DFT results

FeCoNi4 (Pmm2), (110) surface, 6.0 Å film; r2SCAN+rVV10 (remark: doubtful); spin polarization P close to the Fermi level -77.03 %
YFe2BSi (100) (I4mm), slab thickness = 5.6 Å; HISS (remark: doubtful); spin polarization P close to the Fermi level 16.77 %
MgSc3Ni8 (Cm), Co dopant on a Ni site (site 1 of 4), substitution level 1/24; DFT-HSE06; spin polarization P close to the Fermi level -22.24 %; max. atomic spin moment m_s 1.928 μ_B
PdNi4Cu4 (001) (I4/mmm), slab thickness = 7.1 Å; DFT-HSE06 (remark: doubtful); spin polarization P close to the Fermi level 1.73 %
Co3PtCu5 (Fmm2); DFT-r2SCAN; spin polarization P close to the Fermi level -61.48 %; max. atomic spin moment m_s 1.991 μ_B; mixing enthalpy with respect to I4/mmm Co4Cu5 and I4/mmm Pt4Cu5 -23.40 meV/atom
MnAu5Cu (P4/mmm); MS-PBEl (remark: doubtful); spin polarization P close to the Fermi level -6.92 %
PuGe3 (Pm-3m), (111) surface, 9.7 Å film; PBEsol+D3(BJ) (remark: not the ground state); spin polarization P close to the Fermi level 68.48 %; max. atomic spin moment m_s 4.785 μ_B
Rb2LiVF6 (Fm-3m), Ni dopant on a vanadium site, substitution level 1/4; DFT-r2SCAN; spin polarization P close to the Fermi level 99.64 %
NpAsS (100) (P4/nmm), slab thickness = 7.6 Å; DFT (LDA); spin polarization P close to the Fermi level 83.93 %; max. atomic spin moment m_s 3.284 μ_B
MnPt4Fe5 (P4/m); DFT-PBEsol; spin polarization P close to the Fermi level -33.29 %; max. atomic spin moment m_s 3.321 μ_B
CrSi4P4 (P1), Se dopant on a P site (site 1 of 4), substitution level 1/16; DFT-PBEsol (remark: doubtful: the average over energy may be far from the value at the Fermi level itself, and can even change the other way); spin polarization P close to the Fermi level -78.77 %
KNaLiNiO2 (I-4m2); DFT-PBEsol; spin polarization P close to the Fermi level -97.21 %; max. atomic spin moment m_s 0.730 μ_B; mixing enthalpy with respect to I4/mmm KNa2NiO2 and I4/mmm KLi2NiO2 35.06 meV/atom
D019 Ni3In; DFT-PBEsol (remark: doubtful: the average over energy may be far from the value at the Fermi level itself, and can even change the other way); spin polarization P close to the Fermi level -18.64 %
Fe2ZnAl (I-4m2), (100) surface, 5.4 Å film; r2SCAN+rVV10 (remark: doubtful); spin polarization P close to the Fermi level -34.72 %
FeCoNiB3 (Cm), Li dopant on a Ni site (site 2 of 2), substitution level 1/6; DFT-r2SCAN (remark: doubtful: the cells may be in different spin or electronic states, so their differences needn't come from the stated change); spin polarization P close to the Fermi level -8.40 %; cell spin magnetic moment 9.932 μ_B; max. atomic spin moment m_s 1.745 μ_B
Zr3VIn2C2 (P3m1), B substituting for C (next to 3 V and 3 Zr), 1 in 8; r2SCAN+D3(BJ)-ATM; spin polarization P close to the Fermi level 5.10 %; max. atomic spin moment m_s 1.161 μ_B
MgTl2CoF6 (Fm-3m), Pb dopant on a Tl site, substitution level 1/6; DFT-r2SCAN; spin polarization P close to the Fermi level -99.91 %; cell spin magnetic moment 8 μ_B; max. atomic spin moment m_s 2.467 μ_B
Ti6SnSb2, (10-10)-oriented slab, about 12 Å thick, orientation given in the ordered crystal's axes, with zirconium in place of the outermost titanium; DFT-r2SCAN; spin polarization P close to the Fermi level -5.92 %; max. atomic spin moment m_s 1.015 μ_B
ordered Hf0.5Ti0.5VSe4, neutral Hf antisite on the vanadium site in a sheet, 36 atoms/cell; DFT-PBEsol (remark: doubtful: the cells may be in different spin or electronic states, so their differences needn't come from the stated change); spin polarization P close to the Fermi level 16.41 %; cell spin magnetic moment 3.206 μ_B
FeNi7 (I4/mmm), neutral Ni vacancy (next to 12 Ni), 32-atom cell; DFT-PBEsol (remark: doubtful: the average over energy may be far from the value at the Fermi level itself, and can even change the other way); spin polarization P close to the Fermi level -58.48 %
Sr3Co2O4Cl2 (I4/mmm), (101) surface, 7.6 Å film; DFT-PBEsol (remark: doubtful); spin polarization P close to the Fermi level -85.30 %
Mn8Si (I4/mmm), neutral Mn-site vacancy (next to 11 Mn and 1 Si), 27 atoms/cell; DFT-r2SCAN (remark: doubtful); spin polarization P close to the Fermi level -0.97 %
BaYCo4P4 (P4/mmm), neutral N interstitial, 40 atoms/cell; SOGGA11; spin polarization P close to the Fermi level 9.01 %; cell spin magnetic moment 6.218 μ_B; max. atomic spin moment m_s 0.410 μ_B
AuCu3 (P63/mmc), Mn substituting for Cu, 1 in 18; BEEF-vdW; spin polarization P close to the Fermi level -8.40 %; cell spin magnetic moment 3.909 μ_B; max. atomic spin moment m_s 3.780 μ_B
perovskite LaNiO3 (R-3c), Si dopant on a Ni site, substitution level 1/8; DFT-PBEsol (remark: doubtful); spin polarization P close to the Fermi level -1.50 %
Li6FeCl8 (Fm-3m), Br dopant on a Cl site (6-fold site), doped with 12.5% bromine; TPSS; spin polarization P close to the Fermi level -100 %; cell spin magnetic moment 4 μ_B; max. atomic spin moment m_s 3.533 μ_B
Hf2ZrV2Se10 (C2/m), atomically thin sheet, 2-layer-thick film; r2SCAN+D3(BJ) (remark: doubtful); spin polarization P close to the Fermi level 60.04 %
Sr2FeNiO6 (Fm-3m), Cu dopant on a Fe site, substitution level 1/4; DFT-PBEsol (remark: doubtful); spin polarization P close to the Fermi level -27.66 %; cell spin magnetic moment 13.49 μ_B
Mg3Gd (Fm-3m), Ca dopant on a Gd site, substitution level 1/8; DFT-PBEsol (remark: not the ground state); spin polarization P close to the Fermi level -60.67 %; cell spin magnetic moment 49.72 μ_B; max. atomic spin moment m_s 7.071 μ_B
Gd2Au2Sn (100) (P4/mbm), slab thickness = 3.9 Å; DFT-PBEsol; spin polarization P close to the Fermi level -41.99 %; max. atomic spin moment m_s 6.967 μ_B
Co4CuGa5 (110) (P4/mmm), slab thickness = 4.0 Å; r2SCAN+rVV10 (remark: doubtful); spin polarization P close to the Fermi level -50.62 %
RuIr2Co (100) (I4/mmm), slab thickness = 3.7 Å; DFT-PBEsol (remark: doubtful: the cells may be in different spin or electronic states, so their differences needn't come from the stated change); spin polarization P close to the Fermi level -11.29 %; max. atomic spin moment m_s 1.217 μ_B